With LAK on r²SCAN geometries, we obtain for an O atom (bonded to 2 Ga and 1 Zn at 1.86 to 1.97 Å) in non-crystalline In–Ga–Zn oxide with [In]:[Ga]:[Zn] = 2:1:2 (defect-free, quenched sample 1) (remark: such values missed their lab check; a learned potential made the glass) a quadrupole coupling C_Q of ¹⁷O of -2.43 MHz.
With harmonic transition-state theory on RPBE//rev-vdW-DF2, we obtain for the reaction cyclo[C(CH2CH3)CH2CHCHCHCH]* → PhEt* + H* on Ru(10-11) (PhEt: ethylbenzene) a log10 of the forward rate constant in s⁻¹ (200 °C) of 11.6, a log10 of the forward rate constant in s⁻¹ (300 °C) of 11.9, a log10 of the forward rate constant in s⁻¹ (400 °C) of 12.1 and a log10 of the backward rate constant in s⁻¹ (300 °C, per site at unit coverages) of 4.7.
With ωB97X-D3(BJ), we obtain for gaseous BFCl2⁺ (doublet, cation of: dichlorofluoroborane) a B-F distance of 1.270 Å, a B-Cl distance (center to ligand) of 1.758 Å, a Cl-B-Cl angle of 97 degrees and a Cl-B-F angle of 131 degrees.
Calculations on Si-terminated fluorite CoSi2(111) with a flat, clean surface (cut with its top layer 0.77 Å above the next (Co) layer, primitive surface cell) with r²SCAN yield a relaxation of the top interlayer spacing (negative if it contracts) of -15.1 %.
With optB88-vdW//rev-vdW-DF2, we obtain for the reaction Mo(N(CH3)2)3* → Mo(N(CH3)2)2* + N(CH3)2* on Mo/N-terminated β-Mo2N(001) (remark: this method puts whole depositions too far uphill) a reaction energy (each species adsorbed separately) of 0.09 eV.
Calculations on EtCOOH adsorbed on bare Co(0001) (coverage 1.19 per nm², intact) with r²SCAN+rVV10 (remark: this method missed its lab check) yield an adsorption energy (negative if bound) of -0.96 eV.
With LAK on r²SCAN geometries, we obtain for an O atom (bonded to 1 In, 1 Ga and 2 Zn; 3.27 Å from the defect) at interstitial H (charge -1; as a hydroxyl; nearest metals Ga at 2.5 Å, In at 2.6 Å, In at 2.8 Å, In at 2.8 Å and In at 3.1 Å) in low-density amorphous InGaZnO4 (5.24 g/cm³) (remark: such values missed their lab check; a learned potential made the glass; metals trap two of the electrons, and in HSE06 such forms are almost never as stable as charge +1) a quadrupole coupling C_Q of ¹⁷O of -2.05 MHz.
With scalar-relativistic LDA, we obtain for an isolated pair of neutral Fe and Cs atoms (lowest electronic state found, classical scattering by the repulsive part of the potential, by centre-of-mass energy) (remark: not checked against measurements) a momentum-transfer cross section (at 100 eV) of 4.29 Å², a momentum-transfer cross section (at 300 eV) of 2.74 Å², a momentum-transfer cross section (at 1000 eV) of 1.51 Å² and a momentum-transfer cross section (at 3000 eV) of 0.800 Å².
Calculations on gaseous InF2Cl (name: chlorodifluoroindium) with ωB97M-V without VV10//ωB97X-D3(BJ) yield a dipole moment of 1.25 D.
With ωB97M-V//r²SCAN+rVV10, we obtain for the reaction O-H* + Hf(NMe2)4 → O-Hf(NMe2)3* + HNMe2 (Hf(NMe2)4 = tetrakis(dimethylamido)hafnium) at a full inhibitor layer of 1,2,4-triazole (bound by triazole + OH* → C2H2N3* + H2O; 4.2 per nm²), less one molecule per cell, on amorphous HfO2 with 6.7 OH per nm² (1.19 nm² cell) (remark: not checked against measurements; one patch of a glass that a learned potential made) a reaction energy (from the separated reactants to the adsorbed products) of -1.79 eV and a reaction energy (from the separated reactants to the separated products) of -1.51 eV.
Calculations on Pt on Ga's site in CuAu-I ordered InGaAs2 (P-4m2) (net spin 1 μB at charge 0 and 0 μB at charge -1) with HISS + one-dimensional multiphonon theory with HSE06 coupling (remark: other routes probably dominate; such values missed their lab check badly, and real capture can be far faster) yield a direct multiphonon capture cross-section at 300 K (electron capture at charge 0) of 7e-22 cm².
With r²SCAN, we obtain for an O atom (neighbours Ga at 1.84 Å (which has 3 O), Zn at 1.96 Å (4 O), In at 2.23 Å (6 O); 3.27 Å from the defect) at an O vacancy (charge +1; the missing O was bonded to 2 In and 1 Ga; nearest metals Ga at 1.9 Å, In at 2.2 Å, In at 2.3 Å, Zn at 2.9 Å and In at 3.7 Å) in non-crystalline In–Ga–Zn oxide with [In]:[Ga]:[Zn] = 1:2:1 (remark: not checked against measurements; a learned potential made the glass; this form is never the stable one in HSE06) an isotropic ¹⁷O hyperfine coupling of -33.6 MHz, a principal ¹⁷O hyperfine value (smallest in size) of -25.1 MHz, a principal ¹⁷O hyperfine value (middle in size) of -25.4 MHz and a principal ¹⁷O hyperfine value (largest in size) of -50.3 MHz.
With RPBE//PBE0-D3(BJ), we obtain for the gas-phase reaction Al(CH3CH(CH2)CH3)2(EtCp) → AlH(CH3CH(CH2)CH3)(EtCp) + CH3C(CH2)CH3 (remark: the same calculation in ωB97M-V missed its lab check) a reaction enthalpy at 298 K of 46.9 kJ/mol.
With PBEsol, we obtain for Sn on the Ti site at the (011) twin boundary in C54 TiSi2 (one solute atom per 1.13 nm², with a the shortest axis and c the longest) (remark: not checked against measurements) a segregation energy from a substitutional site in bulk TiSi2 (negative if bound) (most stable site) of -0.97 eV.
With HISS, we obtain for an N vacancy near the Si3N4/GaN interface, polar faces of GaN (1.5 Å into the amorphous Si3N4 from interface 1, the Ga face, (0001), of GaN against Si3N4, at a site bonded to 1 Ga + 2 Si, Fermi level at the VBM of GaN, against N2 molecules) (remark: one site in one model; the defect moves or rebonds away from this site; not checked against measurements) a formation energy (charge +1) of -0.03 eV, a formation energy (charge 0) of 3.05 eV and a formation energy (charge -1) of 5.42 eV.
With LC-ωPBE-D3(BJ)/SMD//B3LYP-D4, we obtain for Ge-Si bond oxidation in an aqueous medium with H2O2 as the oxidizing agent (SiGe represented by a GeF3-SiH3 cluster) (3 further explicit waters, etchant at 1 mol/L, multistep oxidation) (remark: this method missed its lab check; another path, with a much lower barrier, may be taken instead; ωB97M-V's barriers for Ge and SiGe are far above those from measured etch rates) a Gibbs energy barrier at 25 °C (largest rise from the reactants or any minimum reached first) of 76.4 kJ/mol and a log10 of the Eyring rate per bond in s⁻¹ (25 °C, 1 mol/L of etchant) of -0.6.
Calculations on the reaction Zr-O + H2O → Zr-OH + H-O of one molecule with one Zr-O bond in amorphous ZrO2 (at one 1.96 Å bond picked for a low product, with the attacked Zr bonded to 6 O, and the leaving O to 2 Zr at an angle of 146° to the bond, at the transition state) with r²SCAN+rVV10 (remark: a learned potential made the glass; other bonds change too; the attacked bond doesn't fully break) yield an imaginary wavenumber with the rest of the glass held still of 787 cm-1, a distance from the attacked Zr to the leaving O of 2.38 Å, a distance from the attacked Zr to the molecule's O of 2.22 Å, a distance from the molecule's O to the transferred H of 1.15 Å and a distance from the leaving O to the transferred H of 1.28 Å.
Calculations on Ni on In's site in bixbyite In2O3 (Ia-3) (S6-symmetric In site, charge +1, no free-carrier scattering) with PBEsol (partly with r²SCAN force constants) + T-matrix and Boltzmann transport (remark: the same calculation in r2SCAN missed its lab check on dopants that give free carriers; the defect's scattering is probably a little low; the change in the bonds probably reaches beyond the atoms calculated) yield a lattice thermal conductivity at 300 K (1e17 defects/cm³) of 12.8 W/(m K), a lattice thermal conductivity at 300 K (1e18 defects/cm³) of 12.8 W/(m K), a lattice thermal conductivity at 300 K (1e19 defects/cm³) of 12.7 W/(m K), a lattice thermal conductivity at 300 K (1e20 defects/cm³) of 11.8 W/(m K) and a lattice thermal conductivity at 300 K (1e21 defects/cm³) of 8.44 W/(m K).
Calculations on a Cl atom (bonded to Al) of intact adsorbed AlMeCl2 on Ir(111) (clean surface) (coverage 0.98 per nm²) with PBEsol ΔSCF on r²SCAN+rVV10 geometries (remark: its lab check passed, but had no case like this) yield a core-level Cl 2p3/2 binding energy (from the Fermi level, calibrated to one measured line) of 198.30 eV.
With r²SCAN+rVV10, we obtain for the reaction Ru(PhEt)(Et-chd·H)* + H2 → RuH(PhEt)* + Et-chd·H2 on methylated amorphous SiO2 (a model of SiOCH), with 2.8 Si-CH3 and 1.4 OH per nm², carrying the product of O-H* + Ru(PhEt)(Et-chd) → O-Ru(PhEt)(Et-chd·H)* (1.45 nm² cell) (remark: one patch of a glass that a learned potential made; the slab may have a lower form) a length of the new Ru-H bond in the product of 1.60 Å.
With RPBE//rev-vdW-DF2, we obtain for scission of surface-bound CH2C(CH2)N into surface-bound CH2CN and CH2 on the Ni/Si termination of NiSi(111) (remark: the surface itself rearranges) an activation barrier from the adsorbed reactant of 2.02 eV.
Calculations on a zinc interstitial defect (Zn_i) in zinc-blende Si0.5Ge0.5 (F-43m) (an ordered alloy, in the lowest form on its migration path) with r²SCAN (remark: a rival form or path lies close; not checked against measurements) yield an isotropic principal value of the elastic dipole (positive if it expands the crystal) (charge +2, Fermi level at the valence band top) of 7.2 eV.
With RPBE//r²SCAN+rVV10, we obtain for the reaction 1/2 F2(g) → F(surface) on F/Al(110) with 6.7 F atoms nm⁻² adsorbed on the originally clean surface (0.90 nm² cell) (remark: r2SCAN+rVV10 missed its lab check; a rebuilt layer, which a real surface needn't reach) a mean reaction energy (from zero up to this coverage) of -4.25 eV and a mean reaction energy (from 4.4 per nm² up to this coverage) of -4.21 eV.
Calculations on the gas-phase dissociation SiH(OMe) → SiH + OCH3 with r²SCAN-D4//ωB97X-D3(BJ) (remark: not checked against measurements) yield a bond dissociation energy at 0 K of 4.40 eV.
With r²SCAN+rVV10, we obtain for the reaction As-Se + H2O → As-OH + H-Se of one molecule with one As-Se bond in a-As2Se3 (at one 2.5 Å bond picked as typical, with the attacked As bonded to 3 Se, and the leaving Se to 2 As at an angle of 88° to the bond) (remark: barely checked against measurements; a learned potential made the glass; probably about 0.2 eV too low, to judge by coupled cluster on molecules; the attacked bond doesn't fully break) a transition-state energy (relative to the free gas and the empty glass) of 1.24 eV and an activation barrier (from the molecule's lowest state beside the bond) of 1.19 eV.
Calculations on a phosphorus–vacancy defect pair (P_Si–Va_N) in beta-Si3N4 (charge -1, spin 1/2, on the N site with 3 Si at a mean 1.74 Å, about C1 symmetry, nucleus: Si with 3 N at 1.78 to 1.83 Å, 2.82 Å from the atom with the most spin) with HSE06 (remark: this charge is never the stable one; the isotropic part lacks core polarization) yield an isotropic ²⁹Si hyperfine coupling a of -402 MHz and an axial ²⁹Si hyperfine coupling b (A∥ = a + 2b) of -20.0 MHz.
Calculations on gaseous Si(OH)2(OEt)2 (name: diethoxydihydroxysilane) with ωB97X-D3(BJ) yield a shortest Si-O distance (center to ligand) of 1.627 Å, a longest Si-O distance (center to ligand) of 1.639 Å, a smallest O-Si-O angle of 106 degrees and a largest O-Si-O angle of 116 degrees.
Calculations on inward diffusion of C at the Si-terminated tetragonal WSi2(112) surface (1.2 C atoms/nm², from its most stable site on the surface to that up to 2.15 Å deep) with BEEF-vdW + harmonic transition-state theory on rescaled rev-vdW-DF2 geometries and vibrations (remark: not checked against measurements; a lower route may have been missed) yield a log10 of the rate constant in s⁻¹ (200 °C) of 0.2, a log10 of the rate constant in s⁻¹ (300 °C) of 2.5 and a log10 of the rate constant in s⁻¹ (400 °C) of 4.1.
Calculations on splitting of Mo(C2H4)Cl4* into co-products MoCl4* and C2H4* on the (110) face of molybdenum with rev-vdW-DF2 (remark: this method missed its lab check; no saddle was found on the path) yield an energy of the proposed path's top above the adsorbed reactant of 0.72 eV.
With r²SCAN+rVV10, we obtain for Pca2₁ Hf0.5Zr0.5O2 with 3.12% Sr on cation sites, compensated by vacancies on 1.56% of O sites ((001) film at 0% biaxial strain, one quasi-random Zr16Hf15SrO63 cell, single domain, axis 1 the long one and 3 along the polarization as counted from fluorite) (remark: not checked against measurements) a piezoelectric constant d33,f of a clamped film (along its normal) of -4.02 pm/V.
With ωB97M-V/C-PCM//B3LYP-D4, we obtain for the aqueous cleavage of the Sn-O bond of Sn(OH)3-OSi(OH)3 (a cluster model of a silicate of Sn) by acid hydrolysis with H3O⁺ (3 further explicit waters, etchant at 1 mol/L, hydrolysis) (remark: this method missed its lab check; includes the metal's uptake of water; the metal may hold too few waters; forms with a further bridge, which can be much lower, were left out) a Gibbs energy of the reactant complex relative to the separated reactants (25 °C) of -51.8 kJ/mol, a Gibbs energy of the transition state relative to the separated reactants (Sn-O breaks, 25 °C) of 5.9 kJ/mol and a Gibbs energy of the product complex relative to the separated reactants (25 °C) of -3.4 kJ/mol.
Calculations on an O atom (bonded to 2 In and 1 Zn; 2.38 Å from the defect) at an O vacancy holding one H (charge -1; as H on metal; the missing O was bonded to 3 In and 1 Zn; nearest metals In at 1.9 Å, In at 2.2 Å, In at 2.2 Å, In at 2.4 Å and Zn at 2.9 Å) in amorphous In-Ga-Zn oxide (In:Ga:Zn = 4:2:3) with HSE06 on r²SCAN geometries (remark: such values missed their lab check; a learned potential made the glass; it may ionize in a larger cell; metals trap two of the electrons, and in HSE06 such forms are almost never as stable as charge +1) yield a quadrupole coupling C_Q of ¹⁷O of 5.34 MHz.